An S vacancy (charge -1; spin moment 1 μB; 1.6 Å into the monolayer MoS2 from the interface; nearest its centre are Mo at 2.3 Å, Mo at 2.5 Å and Mo at 2.5 Å) in a stack of a-Al2O3 on monolayer MoS2 was studied in PBEsol on HSE06+D3(BJ) geometries (remark: atoms' shifts narrowly missed their lab check; one small model of the interface), where its initial-state shift in the 3d binding energy of one molybdenum atom caused by the defect centered 3.9 Å away equals -0.37 eV, its initial-state shift in the 3d binding energy of one molybdenum atom caused by the defect centered 4.0 Å away equals -0.36 eV, its initial-state shift in the 3d binding energy of one molybdenum atom caused by the defect centered 4.1 Å away equals -0.38 eV, its initial-state shift in the 2p binding energy of one sulfur atom caused by the defect centered 4.3 Å away equals -0.37 eV, its initial-state shift in the 2p binding energy of one sulfur atom caused by the defect centered 4.4 Å away equals -0.38 eV and its defect-induced S 2p BE shift without final-state effects (mean of 2 atoms 4.5 Å from the defect center) equals -0.38 eV.